Computed values

strontium tungsten titanium oxide Sr2WTiO6 (C2/m, monoclinic), -2.4% [100] uniaxial strain by optB88-vdW → mean density of states in a window of roughly ±0.2 eV centred on EF 0.281 states/eV per atom
potassium calcium tin oxide KCaSn2O6 (Cmmm, orthorhombic) by r2SCAN → mean density of states in a window of roughly ±0.2 eV centred on EF 0.634 states/eV per atom
Si3CGe2 (Imm2, orthorhombic), at 6 GPa by MS2 → mean density of states in a window of roughly ±0.2 eV centred on EF 0.063 states/eV per atom
yttrium manganese copper arsenide YMnCuAs2 (I-4m2, tetragonal) by PBEsol (remark: not the ground state) → mean density of states in a window of roughly ±0.2 eV centred on EF 0.695 states/eV per atom, spin polarization near the Fermi level -32.69 %, largest local magnetic moment (spin contribution) 2.857 Bohr magnetons, magnetocrystalline anisotropy per atom (positive favours an easy axis over an easy plane) -0.050 meV/atom, uniaxial magnetocrystalline anisotropy constant Ku (positive for easy axis) -0.475 MJ/m³, orbital magnetic moment of the most magnetic element 0.028 Bohr magnetons